r²SCAN gives a random alloy of Ti$_{0.75}$Nb$_{2.25}$B$_4$ [Immm] a formation enthalpy of -0.90 eV/atom.